Calculated properties

formula, symmetry, system, theory, total (electronic + ionic) dielectric constant
CaGa2Se2Te2, No. 66, -, r2SCAN, 14.6
CsUO3Br, P21/m, +3% uniaxial strain along [010], r2SCAN, 10.3